Cs2ZrF6 in #166 / DFT-r2SCAN / calculated band gap 7.72 eV
TiFeNi2 in #123 / DFT-r2SCAN / largest atomic moment 2.37 μB / magnetisation 0.46 T / size of the spin polarisation at Fermi level 87 % / lead of parallel spins over the best other order 92 meV per magnetic atom
LaZn3 in Cmcm / DFT-PBE / formation energy -0.34 eV per atom
CrAsTe3 in P21/m / r²SCAN+rVV10 / volume 27.4 Å³ per atom
CrVO4 in #9 / HSE06+D3 / net magnetic moment 0.50 μB per atom
Gd2Au2Sn in P4/mbm / DFT-r2SCAN / density 11.44 g/cm³ / energy above competing phases 36 meV/atom / cohesive energy 4.49 eV/atom / states at Fermi level 0.44 per eV per atom
Li2MgSi in #215 / DFT-HSE06 / formation energy -0.28 eV per atom
Li7Co3O10 in #12 / r²SCAN+U (remark: the magnetic order is undecided) / largest atomic moment 0.94 μB / magnetisation 0.29 T / size of the spin polarisation at Fermi level 100 % / lead of parallel spins over the best other order 2 meV per magnetic atom